First-principles data

perovskite SrHfO3, (001) film at 0% biaxial strain, space group Pnma, pseudocubic axes a ≤ b | r2SCAN+rVV10 (remark: this method missed its lab check; r2SCAN+rVV10 missed a lab check of how strain shifts anatase's soft mode) | soft-mode share of the ionic permittivity along a 0.15 | soft-mode share of the ionic permittivity along c 0.15